DFT results

Task: estimate the r2SCAN ΔSCF on r2SCAN+rVV10 geometries result for an O atom (bonded to H and S; donating an H bond to O) of intact adsorbed MeSO3H on dehydrated a-SiO2 (strained, exposed Si sites, 1.4 free OH nm⁻²) (coverage 0.69 per nm²) (remark: not checked against measurements; one small patch, and a learned potential made the glass; the surface is metastable, as it has a lower form; at best metastable, as a reacted form is lower).
Answer: core-level O 1s binding-energy shift (relative to O bonded to H and S in gaseous MeSO3H) 0.09 eV, initial-state part of the O 1s shift (relative to O bonded to H and S in gaseous MeSO3H) 1.13 eV and final-state (screening) part of the O 1s shift (relative to O bonded to H and S in gaseous MeSO3H) -1.04 eV

Q: What does PBEsol ΔSCF on r2SCAN geometries give for gallium-site zirconium in monoclinic Ga2O3 (charge +1, on the Ga site with 6 O at 1.94 to 2.07 Å, atom: O with 2 Ga at 1.86 to 1.98 Å and 1 Zr at 2.02 Å, 2.0 Å from the defect) (remark: such values missed their lab check)?
A: The O 1s binding energy shift with respect to the corresponding site in the pristine bulk is 0.59 eV and the O 1s XPS chemical shift vs. the mean of all oxygen sites in the defect-free crystal is 0.37 eV.